First-principles data

Compound  Space group  Case  Functional  Remark  Result
CdHgZnSe3  Imm2  -  DFT-PBEsol  -  maximum first-shell Cd–neighbour separation r_max 2.624 Å
Pt3Cd3Ga2  Pmm2  -  DFT-PBEsol  doubtful  maximum first-shell Cd–neighbour separation r_max 3.138 Å
MgCd2Zn3O6  Cm  under uniaxial strain of -1.5% in the [001] direction  DFT-PBEsol  -  maximum first-shell Cd–neighbour separation r_max 2.188 Å; average transverse strain 0.608 %
Sn5CdO6  Pmm2  biaxially strained by -1% in the (001) plane  PBE+D3(BJ)  -  maximum first-shell Cd–neighbour separation r_max 2.365 Å; perpendicular strain ε_⊥ along the (001) normal 0.482 %
Mg2Cd3SeTe4  Cm  -1.5% uniaxial strain along [010]  DFT-PBE  -  maximum first-shell Cd–neighbour separation r_max 2.869 Å; average transverse strain 0.501 %
Cd2Mn2SeTe3  Cm  biaxially strained by +1.5% in the (001) plane  DFT-PBEsol  -  maximum first-shell Cd–neighbour separation r_max 2.812 Å; perpendicular strain ε_⊥ along the (001) normal -1.967 %
Ni4Cd3Si3  Pm  biaxially strained by +2.4% in the (100) plane  DFT-PBEsol  -  maximum first-shell Cd–neighbour separation r_max 3.143 Å; perpendicular strain ε_⊥ along the (100) normal -2.228 %
Cd3SbAs  Cmme  -  DFT-PBEsol  -  maximum first-shell Cd–neighbour separation r_max 3.442 Å
ordered Cd0.25Zn0.75O  Cm  biaxially strained by -2% in the (100) plane  DFT-PBEsol  -  maximum first-shell Cd–neighbour separation r_max 2.170 Å; perpendicular strain ε_⊥ along the (100) normal 2.141 %
PbCdS2O6  Pm  under uniaxial strain of +2% in the [001] direction  DFT-PBEsol  -  maximum first-shell Cd–neighbour separation r_max 2.477 Å; average transverse strain -0.591 %
CdZn3SO3  Pm  +0.75% biaxial strain in the (001) plane  DFT-PBEsol  -  maximum first-shell Cd–neighbour separation r_max 2.563 Å; perpendicular strain ε_⊥ along the (001) normal -0.774 %
NbCd  Pmma  biaxially strained by -0.5% in the (001) plane  DFT-r2SCAN  -  maximum first-shell Cd–neighbour separation r_max 3.170 Å; perpendicular strain ε_⊥ along the (001) normal 0.403 %
ordered Mg0.5Cd0.5F2  Cmmm  biaxially strained by +1% in the (001) plane  DFT-PBEsol  -  maximum first-shell Cd–neighbour separation r_max 2.253 Å; perpendicular strain ε_⊥ along the (001) normal -0.887 %
Mg6CdZnO8  P2/m  biaxially strained by +0.5% in the (010) plane  DFT-r2SCAN  -  maximum first-shell Cd–neighbour separation r_max 2.284 Å; perpendicular strain ε_⊥ along the (010) normal -0.268 %
NaCdSb  Pnma  biaxially strained by +2.4% in the (100) plane  DFT-r2SCAN  -  maximum first-shell Cd–neighbour separation r_max 2.964 Å; perpendicular strain ε_⊥ along the (100) normal -1.514 %
Mg4CdZnAs4  Pm  -1% biaxial strain in the (100) plane  DFT-PBEsol  -  maximum first-shell Cd–neighbour separation r_max 3.051 Å; perpendicular strain ε_⊥ along the (100) normal 0.781 %